Calculated properties

When Lu4Hf3O12 (P-1, triclinic) is calculated with r2SCAN meta-GGA, the Lu root mean square displacement (1D RMSD) at 0 K is 0.029 angstrom, the Hf root mean square displacement (1D RMSD) at 0 K is 0.027 angstrom and the O root mean square displacement (1D RMSD) at 0 K is 0.053 angstrom.

We ran r2SCAN+U on BaV3O8 (P-1, triclinic) and found that its Ba root mean square displacement (1D RMSD) at 0 K is 0.045 angstrom, its V root mean square displacement (1D RMSD) at 0 K is 0.041 angstrom and its O root mean square displacement (1D RMSD) at 0 K is 0.062 angstrom.

We ran r2SCAN meta-GGA on Sr2InReO6 (P21/c) and found that its Sr root mean square displacement (1D RMSD) at 0 K is 0.041 angstrom, its In root mean square displacement (1D RMSD) at 0 K is 0.031 angstrom, its Re root mean square displacement (1D RMSD) at 0 K is 0.026 angstrom and its O root mean square displacement (1D RMSD) at 0 K is 0.060 angstrom.

We ran r2SCAN+U on AgNiAuO4 (Imma, orthorhombic) and found that its Ag root mean square displacement (1D RMSD) at 0 K is 0.044 angstrom, its Ni root mean square displacement (1D RMSD) at 0 K is 0.040 angstrom, its Au root mean square displacement (1D RMSD) at 0 K is 0.028 angstrom and its O root mean square displacement (1D RMSD) at 0 K is 0.057 angstrom.

When Tb2S3 (Pnma, orthorhombic) is calculated with r2SCAN meta-GGA, the Tb root mean square displacement (1D RMSD) at 0 K is 0.034 angstrom and the S root mean square displacement (1D RMSD) at 0 K is 0.050 angstrom.

We ran r2SCAN meta-GGA on RbSbBrF3 (P-1, triclinic) and found that its Rb root mean square displacement (1D RMSD) at 0 K is 0.056 angstrom, its Sb root mean square displacement (1D RMSD) at 0 K is 0.044 angstrom, its Br root mean square displacement (1D RMSD) at 0 K is 0.060 angstrom and its F root mean square displacement (1D RMSD) at 0 K is 0.074 angstrom.

We ran r2SCAN meta-GGA on CuGa5O8 (F-43m) and found that its Cu root mean square displacement (1D RMSD) at 0 K is 0.051 angstrom, its Ga root mean square displacement (1D RMSD) at 0 K is 0.037 angstrom and its O root mean square displacement (1D RMSD) at 0 K is 0.051 angstrom.

We ran r2SCAN+rVV10 on CuInSiSe4 (I-4, tetragonal) and found that its Cu root mean square displacement (1D RMSD) at 0 K is 0.054 angstrom, its In root mean square displacement (1D RMSD) at 0 K is 0.042 angstrom, its Si root mean square displacement (1D RMSD) at 0 K is 0.049 angstrom and its Se root mean square displacement (1D RMSD) at 0 K is 0.044 angstrom.

When NaVO2 (C2/m) is calculated with r2SCAN+U, the Na root mean square displacement (1D RMSD) at 0 K is 0.057 angstrom, the V root mean square displacement (1D RMSD) at 0 K is 0.038 angstrom and the O root mean square displacement (1D RMSD) at 0 K is 0.053 angstrom.

We ran r2SCAN meta-GGA on CaCO3-IIIb and found that its Ca root mean square displacement (1D RMSD) at 0 K is 0.049 angstrom, its C root mean square displacement (1D RMSD) at 0 K is 0.052 angstrom and its O root mean square displacement (1D RMSD) at 0 K is 0.065 angstrom.

We ran r2SCAN+U on Ag2CuFeO4 (P2/m) and found that its Ag root mean square displacement (1D RMSD) at 0 K is 0.040 angstrom, its Cu root mean square displacement (1D RMSD) at 0 K is 0.037 angstrom, its Fe root mean square displacement (1D RMSD) at 0 K is 0.040 angstrom and its O root mean square displacement (1D RMSD) at 0 K is 0.053 angstrom.

We ran r2SCAN meta-GGA on LuScO3 (P6_3cm, hexagonal) and found that its Lu root mean square displacement (1D RMSD) at 0 K is 0.030 angstrom, its Sc root mean square displacement (1D RMSD) at 0 K is 0.039 angstrom and its O root mean square displacement (1D RMSD) at 0 K is 0.054 angstrom.

We ran r2SCAN meta-GGA on AlB2-type TiB2 and found that its Ti root mean square displacement (1D RMSD) at 0 K is 0.034 angstrom and its B root mean square displacement (1D RMSD) at 0 K is 0.050 angstrom.

We ran r2SCAN+rVV10 on ZrSiTe4 (Cmc2_1, orthorhombic) and found that its Zr root mean square displacement (1D RMSD) at 0 K is 0.037 angstrom, its Si root mean square displacement (1D RMSD) at 0 K is 0.052 angstrom and its Te root mean square displacement (1D RMSD) at 0 K is 0.040 angstrom.

We ran r2SCAN meta-GGA on Heusler Pd2MnAl and found that its Pd root mean square displacement (1D RMSD) at 0 K is 0.040 angstrom, its Mn root mean square displacement (1D RMSD) at 0 K is 0.043 angstrom and its Al root mean square displacement (1D RMSD) at 0 K is 0.053 angstrom.

When rock-salt CsF (Fm-3m) is calculated with r2SCAN meta-GGA, the Cs root mean square displacement (1D RMSD) at 0 K is 0.049 angstrom and the F root mean square displacement (1D RMSD) at 0 K is 0.081 angstrom.

When LiZnPS4 (I-4, tetragonal) is calculated with r2SCAN meta-GGA, the Li root mean square displacement (1D RMSD) at 0 K is 0.095 angstrom, the Zn root mean square displacement (1D RMSD) at 0 K is 0.050 angstrom, the P root mean square displacement (1D RMSD) at 0 K is 0.048 angstrom and the S root mean square displacement (1D RMSD) at 0 K is 0.057 angstrom.

When RbKTl2O2 (Cm, monoclinic) is calculated with r2SCAN meta-GGA, the Rb root mean square displacement (1D RMSD) at 0 K is 0.051 angstrom, the K root mean square displacement (1D RMSD) at 0 K is 0.063 angstrom, the Tl root mean square displacement (1D RMSD) at 0 K is 0.039 angstrom and the O root mean square displacement (1D RMSD) at 0 K is 0.067 angstrom.

We ran r2SCAN+U on LiNbO3-type LiUO3 and found that its Li root mean square displacement (1D RMSD) at 0 K is 0.108 angstrom, its U root mean square displacement (1D RMSD) at 0 K is 0.026 angstrom and its O root mean square displacement (1D RMSD) at 0 K is 0.062 angstrom.

When Rb2SnCl6 (Fm-3m, cubic) is calculated with r2SCAN+rVV10, the Rb root mean square displacement (1D RMSD) at 0 K is 0.059 angstrom, the Sn root mean square displacement (1D RMSD) at 0 K is 0.041 angstrom and the Cl root mean square displacement (1D RMSD) at 0 K is 0.066 angstrom.

We ran r2SCAN meta-GGA on NiPt(CN)6 (Fm-3m, cubic) and found that its Ni root mean square displacement (1D RMSD) at 0 K is 0.042 angstrom, its Pt root mean square displacement (1D RMSD) at 0 K is 0.031 angstrom, its C root mean square displacement (1D RMSD) at 0 K is 0.064 angstrom and its N root mean square displacement (1D RMSD) at 0 K is 0.071 angstrom.

When BaLa2MnS5 (I4/mcm, tetragonal) is calculated with r2SCAN meta-GGA, the Ba root mean square displacement (1D RMSD) at 0 K is 0.044 angstrom, the La root mean square displacement (1D RMSD) at 0 K is 0.037 angstrom, the Mn root mean square displacement (1D RMSD) at 0 K is 0.046 angstrom and the S root mean square displacement (1D RMSD) at 0 K is 0.057 angstrom.

When CaZn13 (Fm-3c, cubic) is calculated with r2SCAN meta-GGA, the Ca root mean square displacement (1D RMSD) at 0 K is 0.060 angstrom and the Zn root mean square displacement (1D RMSD) at 0 K is 0.046 angstrom.

When γ′-Ni3Al is calculated with r2SCAN meta-GGA, the Ni root mean square displacement (1D RMSD) at 0 K is 0.039 angstrom and the Al root mean square displacement (1D RMSD) at 0 K is 0.048 angstrom.